Simulation summary

[r²SCAN with spin–orbit coupling] Y2MgTe4 (space group C2/m), electrons (remark: The undoped crystal's own electrons and holes change the coefficient by 10 μV/K or more up to 10¹⁸ per cm³ at 900 K, and the second set's often at heavier doping and lower temperature too. Those values hang on the gap, and on giving electrons and holes the same relaxation time. r2SCAN usually makes a gap too narrow. HSE06 gives these bands a gap of 1.25 eV): absolute Seebeck coefficient S(T = 900 K) at doping level N = 1e+18 cm⁻³ = -624 uV/K, absolute Seebeck coefficient S(T = 900 K) at doping level N = 1e+19 cm⁻³ = -526 uV/K, absolute Seebeck coefficient S(T = 900 K) at doping level N = 1e+20 cm⁻³ = -330 uV/K, absolute Seebeck coefficient S(T = 900 K) at doping level N = 1e+21 cm⁻³ = -143 uV/K
[HSE06 with spin–orbit coupling] Zn3(AsO4)2 (space group P21/c), electrons: absolute Seebeck coefficient S(T = 900 K) at doping level N = 1e+18 cm⁻³ = -507 uV/K, absolute Seebeck coefficient S(T = 900 K) at doping level N = 1e+19 cm⁻³ = -312 uV/K, absolute Seebeck coefficient S(T = 900 K) at doping level N = 1e+20 cm⁻³ = -135 uV/K
[r²SCAN with spin–orbit coupling] C7H7LaN2O8 (space group P-1), free holes (remark: The holes are so heavy that they may hop rather than move in bands, which the calculation assumes): absolute Seebeck coefficient S(T = 900 K) at doping level N = 1e+18 cm⁻³ = 836 uV/K, absolute Seebeck coefficient S(T = 900 K) at doping level N = 1e+19 cm⁻³ = 638 uV/K, absolute Seebeck coefficient S(T = 900 K) at doping level N = 1e+20 cm⁻³ = 440 uV/K, absolute Seebeck coefficient S(T = 900 K) at doping level N = 1e+21 cm⁻³ = 248 uV/K
[r²SCAN with spin–orbit coupling] tin niobate (space group R3), free holes: absolute Seebeck coefficient S(T = 900 K) at doping level N = 1e+18 cm⁻³ = 761 uV/K, absolute Seebeck coefficient S(T = 900 K) at doping level N = 1e+19 cm⁻³ = 562 uV/K, absolute Seebeck coefficient S(T = 900 K) at doping level N = 1e+20 cm⁻³ = 362 uV/K, absolute Seebeck coefficient S(T = 900 K) at doping level N = 1e+21 cm⁻³ = 152 uV/K
[hybrid DFT (HSE06)] ErAgS2 (space group I41md), conduction-band electrons: absolute Seebeck coefficient S(T = 900 K) at doping level N = 1e+18 cm⁻³ = -495 uV/K, absolute Seebeck coefficient S(T = 900 K) at doping level N = 1e+19 cm⁻³ = -303 uV/K, absolute Seebeck coefficient S(T = 900 K) at doping level N = 1e+20 cm⁻³ = -156 uV/K, absolute Seebeck coefficient S(T = 900 K) at doping level N = 1e+21 cm⁻³ = -123 uV/K
[HSE06 with spin–orbit coupling] ZnZrNb2O8 (space group P2), electrons: absolute Seebeck coefficient S(T = 900 K) at doping level N = 1e+18 cm⁻³ = -828 uV/K, absolute Seebeck coefficient S(T = 900 K) at doping level N = 1e+19 cm⁻³ = -630 uV/K, absolute Seebeck coefficient S(T = 900 K) at doping level N = 1e+20 cm⁻³ = -432 uV/K, absolute Seebeck coefficient S(T = 900 K) at doping level N = 1e+21 cm⁻³ = -238 uV/K
[HSE06 with spin–orbit coupling] BaGeF6 (space group R-3m), electrons: absolute Seebeck coefficient S(T = 900 K) at doping level N = 1e+18 cm⁻³ = -565 uV/K, absolute Seebeck coefficient S(T = 900 K) at doping level N = 1e+19 cm⁻³ = -368 uV/K, absolute Seebeck coefficient S(T = 900 K) at doping level N = 1e+20 cm⁻³ = -182 uV/K
[r²SCAN with spin–orbit coupling] Ca2Si5N8 (space group Cc), free holes: absolute Seebeck coefficient S(T = 900 K) at doping level N = 1e+18 cm⁻³ = 781 uV/K, absolute Seebeck coefficient S(T = 900 K) at doping level N = 1e+19 cm⁻³ = 582 uV/K, absolute Seebeck coefficient S(T = 900 K) at doping level N = 1e+20 cm⁻³ = 384 uV/K, absolute Seebeck coefficient S(T = 900 K) at doping level N = 1e+21 cm⁻³ = 184 uV/K
[HSE06 with spin–orbit coupling] YScIn2O6 (space group R3), free holes: absolute Seebeck coefficient S(T = 900 K) at doping level N = 1e+18 cm⁻³ = 896 uV/K, absolute Seebeck coefficient S(T = 900 K) at doping level N = 1e+19 cm⁻³ = 698 uV/K, absolute Seebeck coefficient S(T = 900 K) at doping level N = 1e+20 cm⁻³ = 499 uV/K, absolute Seebeck coefficient S(T = 900 K) at doping level N = 1e+21 cm⁻³ = 301 uV/K
[r²SCAN with spin–orbit coupling] lutetium oxysulfide (space group P-3m1), free holes: absolute Seebeck coefficient S(T = 900 K) at doping level N = 1e+18 cm⁻³ = 728 uV/K, absolute Seebeck coefficient S(T = 900 K) at doping level N = 1e+19 cm⁻³ = 530 uV/K, absolute Seebeck coefficient S(T = 900 K) at doping level N = 1e+20 cm⁻³ = 333 uV/K, absolute Seebeck coefficient S(T = 900 K) at doping level N = 1e+21 cm⁻³ = 143 uV/K
[HSE06 with spin–orbit coupling] GeSbS (space group Pnna), electrons: absolute Seebeck coefficient S(T = 900 K) at doping level N = 1e+18 cm⁻³ = -687 uV/K, absolute Seebeck coefficient S(T = 900 K) at doping level N = 1e+19 cm⁻³ = -489 uV/K, absolute Seebeck coefficient S(T = 900 K) at doping level N = 1e+20 cm⁻³ = -293 uV/K, absolute Seebeck coefficient S(T = 900 K) at doping level N = 1e+21 cm⁻³ = -111 uV/K
[r²SCAN with spin–orbit coupling] K2ZnGe2O6 (space group C2221), conduction-band electrons: absolute Seebeck coefficient S(T = 900 K) at doping level N = 1e+18 cm⁻³ = -527 uV/K, absolute Seebeck coefficient S(T = 900 K) at doping level N = 1e+19 cm⁻³ = -331 uV/K, absolute Seebeck coefficient S(T = 900 K) at doping level N = 1e+20 cm⁻³ = -152 uV/K
[HSE06 with spin–orbit coupling] SrAg2S2 (space group P-3m1), free holes: absolute Seebeck coefficient S(T = 900 K) at doping level N = 1e+18 cm⁻³ = 766 uV/K, absolute Seebeck coefficient S(T = 900 K) at doping level N = 1e+19 cm⁻³ = 568 uV/K, absolute Seebeck coefficient S(T = 900 K) at doping level N = 1e+20 cm⁻³ = 371 uV/K, absolute Seebeck coefficient S(T = 900 K) at doping level N = 1e+21 cm⁻³ = 183 uV/K
[HSE06 with spin–orbit coupling] MoSeS (space group P-3m1), holes: absolute Seebeck coefficient S(T = 900 K) at doping level N = 1e+18 cm⁻³ = 597 uV/K, absolute Seebeck coefficient S(T = 900 K) at doping level N = 1e+19 cm⁻³ = 412 uV/K, absolute Seebeck coefficient S(T = 900 K) at doping level N = 1e+20 cm⁻³ = 218 uV/K, absolute Seebeck coefficient S(T = 900 K) at doping level N = 1e+21 cm⁻³ = 74 uV/K
[r²SCAN with spin–orbit coupling] lithium scandate (space group I41/amd), conduction-band electrons: absolute Seebeck coefficient S(T = 900 K) at doping level N = 1e+18 cm⁻³ = -651 uV/K, absolute Seebeck coefficient S(T = 900 K) at doping level N = 1e+19 cm⁻³ = -453 uV/K, absolute Seebeck coefficient S(T = 900 K) at doping level N = 1e+20 cm⁻³ = -266 uV/K, absolute Seebeck coefficient S(T = 900 K) at doping level N = 1e+21 cm⁻³ = -141 uV/K
[HSE06 with spin–orbit coupling] zirconium trisulfide (space group Cmcm), conduction-band electrons: absolute Seebeck coefficient S(T = 900 K) at doping level N = 1e+18 cm⁻³ = -636 uV/K, absolute Seebeck coefficient S(T = 900 K) at doping level N = 1e+19 cm⁻³ = -438 uV/K, absolute Seebeck coefficient S(T = 900 K) at doping level N = 1e+20 cm⁻³ = -243 uV/K, absolute Seebeck coefficient S(T = 900 K) at doping level N = 1e+21 cm⁻³ = -90 uV/K
[HSE06 with spin–orbit coupling] AgZnAsS3 (space group Cc), conduction-band electrons: absolute Seebeck coefficient S(T = 900 K) at doping level N = 1e+18 cm⁻³ = -746 uV/K, absolute Seebeck coefficient S(T = 900 K) at doping level N = 1e+19 cm⁻³ = -547 uV/K, absolute Seebeck coefficient S(T = 900 K) at doping level N = 1e+20 cm⁻³ = -351 uV/K, absolute Seebeck coefficient S(T = 900 K) at doping level N = 1e+21 cm⁻³ = -166 uV/K
[r²SCAN with spin–orbit coupling] AgInTeS4 (space group Imma), conduction-band electrons (remark: The undoped crystal's own electrons and holes change the coefficient by 10 μV/K or more up to 10¹⁸ per cm³ at 900 K, and the second set's often at heavier doping and lower temperature too. Those values hang on the gap, and on giving electrons and holes the same relaxation time. r2SCAN usually makes a gap too narrow. HSE06 gives these bands a gap of 1.16 eV): absolute Seebeck coefficient S(T = 900 K) at doping level N = 1e+18 cm⁻³ = -385 uV/K, absolute Seebeck coefficient S(T = 900 K) at doping level N = 1e+19 cm⁻³ = -365 uV/K, absolute Seebeck coefficient S(T = 900 K) at doping level N = 1e+20 cm⁻³ = -190 uV/K, absolute Seebeck coefficient S(T = 900 K) at doping level N = 1e+21 cm⁻³ = -59 uV/K
[HSE06 with spin–orbit coupling] La2ReO5 (space group I4/m), conduction-band electrons: absolute Seebeck coefficient S(T = 900 K) at doping level N = 1e+18 cm⁻³ = -795 uV/K, absolute Seebeck coefficient S(T = 900 K) at doping level N = 1e+19 cm⁻³ = -597 uV/K, absolute Seebeck coefficient S(T = 900 K) at doping level N = 1e+20 cm⁻³ = -400 uV/K, absolute Seebeck coefficient S(T = 900 K) at doping level N = 1e+21 cm⁻³ = -216 uV/K
[r²SCAN with spin–orbit coupling] B-Nb2O5 (space group C2/c), holes: absolute Seebeck coefficient S(T = 900 K) at doping level N = 1e+18 cm⁻³ = 803 uV/K, absolute Seebeck coefficient S(T = 900 K) at doping level N = 1e+19 cm⁻³ = 605 uV/K, absolute Seebeck coefficient S(T = 900 K) at doping level N = 1e+20 cm⁻³ = 407 uV/K, absolute Seebeck coefficient S(T = 900 K) at doping level N = 1e+21 cm⁻³ = 214 uV/K
[HSE06 with spin–orbit coupling] cadmium tetraphosphide (space group P21/c), conduction-band electrons: absolute Seebeck coefficient S(T = 900 K) at doping level N = 1e+18 cm⁻³ = -615 uV/K, absolute Seebeck coefficient S(T = 900 K) at doping level N = 1e+19 cm⁻³ = -446 uV/K, absolute Seebeck coefficient S(T = 900 K) at doping level N = 1e+20 cm⁻³ = -255 uV/K, absolute Seebeck coefficient S(T = 900 K) at doping level N = 1e+21 cm⁻³ = -104 uV/K
[r²SCAN with spin–orbit coupling] magnesium sulfide (space group R3m), conduction-band electrons: absolute Seebeck coefficient S(T = 900 K) at doping level N = 1e+18 cm⁻³ = -474 uV/K, absolute Seebeck coefficient S(T = 900 K) at doping level N = 1e+19 cm⁻³ = -280 uV/K, absolute Seebeck coefficient S(T = 900 K) at doping level N = 1e+20 cm⁻³ = -131 uV/K
[HSE06 with spin–orbit coupling] CuGaOS (space group P21/c), free holes: absolute Seebeck coefficient S(T = 900 K) at doping level N = 1e+18 cm⁻³ = 783 uV/K, absolute Seebeck coefficient S(T = 900 K) at doping level N = 1e+19 cm⁻³ = 591 uV/K, absolute Seebeck coefficient S(T = 900 K) at doping level N = 1e+20 cm⁻³ = 393 uV/K, absolute Seebeck coefficient S(T = 900 K) at doping level N = 1e+21 cm⁻³ = 194 uV/K
[HSE06 with spin–orbit coupling] tugtupite (Na4BeAlSi4O12Cl), conduction-band electrons: absolute Seebeck coefficient S(T = 900 K) at doping level N = 1e+18 cm⁻³ = -550 uV/K, absolute Seebeck coefficient S(T = 900 K) at doping level N = 1e+19 cm⁻³ = -353 uV/K, absolute Seebeck coefficient S(T = 900 K) at doping level N = 1e+20 cm⁻³ = -168 uV/K